First-principles data

Crystal & Symmetry & Case & Theory & Remark & Result & expt. \\
\hline
MgO2Zn (11-20) surface & P3m1 & film thickness 4.9 Å & r2SCAN meta-GGA & - & ionization potential (IP) 5.83 eV & - \\
IrSn2 & Fm-3m & - & DFT (PBE) & - & unit cell dimension a 6.439 Å & a = 6.34 Å (cF12) \\
CdMgS3Zn & C2221 & - & DFT (PBEsol) & - & density 3.741 g/cc; nearest-neighbor distance averaged over all atoms 2.402 Å; unit cell dimension a 5.569 Å; lattice constant b 17.02 Å; lattice parameter c 5.586 Å; average distance from Cd to its 4 nearest neighbors 2.515 Å & - \\
CdCu2F8Zn & I422 & - & HSE06 hybrid DFT & - & max. atomic spin moment ms 0.820 μB & - \\
GeMoSi & I4mm & manganese-for-molybdenum substitution, 1 out of 9 & DFT (PBEsol) & - & density of states within about 0.4 eV of the Fermi energy 0.225 states/eV per atom; spin polarization near EF 12.54 %; M_tot per cell 0.630 μB; max. atomic spin moment ms 0.613 μB & - \\
BiF4Tl & P-421m & - & DFT (PBEsol) & - & directional harmonic mean hole mass ⟨1/mh*⟩⁻¹ 0.896 m_0 & - \\
BiSbTe3 & P21/m & nanosheet, 2L & SevenNet-l3i5+D3(BJ) (machine-learned potential) & - & cleavage energy 0.45 J m⁻² & - \\
C3Hf2Ti (001) surface & I4/mmm & film thickness 13.5 Å & r²SCAN+rVV10 & doubtful & electron work function 4.10 eV & - \\
Ag2GaAlO4 & P-3m1 & Sc substituting for Al, 1 in 4 & DFT (PBE) & - & calculated maximum bandgap in the neighbourhood of the Fermi energy 0.957 eV; calculated ε(lowest unoccupied) − ε(highest occupied) 0.957 eV & - \\
NbSi6Ta2 (001) surface & C222 & film thickness 13.1 Å & DFT (PBEsol) & - & surface formation energy 2.65 J m⁻² & - \\
BaCl2F2Mg & Cm & oxygen-for-chlorine substitution (site 2 of 4), 1 out of 8 & SevenNet-0 (machine-learned potential) & - & substitution energy E_sub 1.85 eV & - \\
S (sulfur) & P3221 & iodine substitutional, 1 out of 27 & PBE0 & - & calculated ε(lowest unoccupied) − ε(highest occupied) 1.990 eV; M_tot per cell 1 μB; max. atomic spin moment ms 0.168 μB & - \\
Ge2N6SiZn3 & C2/m & - & r2SCAN meta-GGA & doubtful: it includes the strain energy of another functional's geometry & alloy formation enthalpy from the R-3m parent compounds ZnSiN2 and ZnGeN2 11.39 meV atom⁻¹ & - \\
Mo4S3Te5 & Pm & nanosheet, 1L & PBE+D3(BJ) & - & heat of formation -0.35 eV per atom & - \\
Cr2Ge6Mo & C222 & - & SevenNet-0 (machine-learned potential) & - & heat of formation -0.07 eV per atom & - \\
γ-indium monoselenide & R3m & nanosheet, 1L & LDA (VWN) & - & directional harmonic mean hole mass ⟨1/mh*⟩⁻¹ 3.613 m_0 & - \\
sphalerite zinc telluride & - & selenium-for-tellurium substitution, 1 out of 16 & DFT (PBE) & doubtful & substitution energy E_sub -0.37 eV & - \\
Cs3CuO & P63/mmc & - & r2SCAN meta-GGA & - & effective mass of electrons 0.64 m_0 & - \\
GeMg2N4Si & Pc & neutral antisite silicon on the germanium sublattice, 32-atom host supercell & DFT-LDA & - & calculated maximum bandgap in the neighbourhood of the Fermi energy 3.644 eV; calculated ε(lowest unoccupied) − ε(highest occupied) 3.644 eV & - \\
Si6GeC5 & P31m & neutral C-on-Si antisite (site 1 of 3), 36-atom cell & HSE06@PBE & - & calculated maximum bandgap in the neighbourhood of the Fermi energy 1.611 eV; calculated ε(lowest unoccupied) − ε(highest occupied) 1.611 eV & - \\
AlGaIn6N8 & P3m1 & - & DFT (PBEsol) & - & unit cell dimension a 6.866 Å; lattice parameter c 5.568 Å & - \\
GeSi5 & I-4m2 & neutral silicon monovacancy (site 2 of 3), supercell of 30 atoms, under germanium-rich conditions & PET-OMat-S (machine-learned potential) & - & formation energy 3.65 eV & - \\
NiRuSi4 & P4/mmm & - & DFT (PBEsol) & - & unit cell dimension a 3.844 Å; lattice parameter c 5.659 Å; density 5.404 g/cc; nearest-neighbor distance averaged over all atoms 2.358 Å; shortest interatomic contact 2.343 Å & - \\
Al7Te10 & R32 & neutral interstitial lithium atom, supercell of 34 atoms, under tellurium-rich conditions & DFT-LDA & doubtful: it includes the strain energy of another functional's geometry & formation energy -0.76 eV & - \\